RuCoPbO6 in P312, at 8 GPa
functional: PBEsol
remark: doubtful
volume per atom: 11.1 A^3/atom